Simulation summary

- Fe3Co3Mn2 [Fmmm, no. 69]: SevenNet-l3i5 (machine-learned potential) V/N 10.9 Å^3/atom
- Y6AgIn5 [Cmmm, no. 65], +1.6% uniaxial strain along [001]: PET-MAD-S 1.6 (machine-learned potential) V/N 26.2 Å^3/atom
- Fe3Mn [P2/m, no. 10]: DFT (PBEsol) V/N 10.9 Å^3/atom
- Cs2SnPbSe6 [P1, no. 1], +1% biaxial strain in the (001) plane: r2SCAN meta-GGA V/N 37.1 Å^3/atom
- Ru2Ir9Co [P4/mmm], at 4.5 GPa: MACE-MPA-0 (machine-learned potential) V/N 14.0 Å^3/atom
- CuInSn2O6 [R3, no. 146]: MACE-MPA-0 (machine-learned potential) V/N 12.8 Å^3/atom
- Ti3Ru2Cu [P4/mmm, no. 123]: PET-MAD-S 1.6 (machine-learned potential) V/N 14.5 Å^3/atom
- Hf4SnS5Se5 [P3m1, no. 156]: rVV10 V/N 24.5 Å^3/atom